When rhombohedral NiSe (R-3m) is calculated with r2SCAN+rVV10, the energy of exfoliation is 40.0 meV/Å^2 and the exfoliation energy without dispersion correction is 18.12 meV/Å^2. When Pt at an interstitial site in rhombohedral Sc3IrO6 (R-3) is calculated with the study of a defect (r2SCAN, against HSE06's band edges), the ΔH_f of the defect at E_F = E_VBM + E_g/2 in its most favorable growth limit is 4.90 eV, the interstitial formation energy at mid-gap (elemental reference) is 4.90 eV and the E_form (lowest-energy defect site, midgap E_F, growth conditions favouring the defect) is 4.90 eV.